Q: What does PBE give for Hf2Ti2CN in Pm, monoclinic?
A: The E_form is -0.95 eV/atom.

Q: What does PBE give for YScAlN3 in P3m1, trigonal (remark: doubtful: it includes the strain energy of another functional's geometry)?
A: The E_form is -1.46 eV/atom.

Q: What does LDA give for W3NbS4Te4 in Pm, monoclinic (remark: doubtful: it includes the strain energy of another functional's geometry)?
A: The E_form is -0.51 eV/atom.

Task: estimate the LDA result for GaB3N2As2 in R3m (remark: doubtful: it includes the strain energy of another functional's geometry).
Answer: E_form -0.35 eV/atom

Q: What does LDA give for Ge3Sn3N8 in P-6 (remark: doubtful: it includes the strain energy of another functional's geometry)?
A: The E_form is -0.18 eV/atom.

Task: estimate the PET-OMAD-S (machine-learned potential) result for Li2Nb3S6Te in Amm2, orthorhombic.
Answer: E_form -1.18 eV/atom

Task: estimate the PBE+D3(BJ) result for InB3N2P2 in P3m1, trigonal.
Answer: E_form -0.13 eV/atom

Q: What does PBEsol give for YSc2In3N6 in P3m1, trigonal?
A: The E_form is -0.91 eV/atom.

Q: What does PBEsol give for NiCu7 in Fm-3m, cubic?
A: The E_form is 0.00 eV/atom.

Q: What does MACE-MPA-0 (machine-learned potential) give for CoPt3Ge4 in Pm, monoclinic?
A: The E_form is -0.43 eV/atom.

Q: What does rSCAN give for trigonal LiNbO3 (remark: doubtful: it includes the strain energy of another functional's geometry)?
A: The E_form is -2.87 eV/atom.
In experiments on it, the formation enthalpy is -1338 kJ/mol.

Task: estimate the PET-OMAD-S (machine-learned potential) result for WMoN2 in P-6m2, hexagonal.
Answer: E_form -0.51 eV/atom